DFT results

* SnGe₂O₆ (C2/c, monoclinic), Ga-on-Sn substitution, 1/4 substitution: DFT-r2SCAN total spin moment ms of the cell 1 μB, maximum site-projected spin moment 0.245 μB
* B1 CaTe: DFT-PBE polycrystalline longitudinal sound velocity 4.027 km s⁻¹, speed of sound (shear waves, polycrystal) 2.362 km s⁻¹, θD^el 243.9 K
* defect chalcopyrite ZnIn₂Se₄: DFT-r2SCAN bulk modulus B0 35 GPa
* In, (001) film, ≈11 Å thick, In → Cu substitution at the outermost In sites: DFT-PBEsol mean nearest-neighbour (NN) spacing 2.707 Å, nearest-neighbour separation between a substitutional atom and the host film 2.574 Å
* Fe2P-type Pt2Ge (P-62m): DFT-PBE average volume per atom 16 Å³/atom
* CoAgAl2 (P4/mmm), (110) surface, 4.0 Å film: DFT (LDA) (remark: doubtful: it includes the strain energy of another functional's geometry) surface energy 1.8 J m-2
* CaF₂, (111) film, ≈9 Å thick, F → Cl substitution at the outermost F sites: DFT-HSE06 electron affinity 2.6 eV
* GaHg(001) surface (P2₁3, cubic), 11.4 Å thick film: DFT-PBE mean nearest-neighbour (NN) spacing 2.772 Å, slab thickness between the outermost nuclei 9.525 Å, separation of the closest pair of atoms 2.629 Å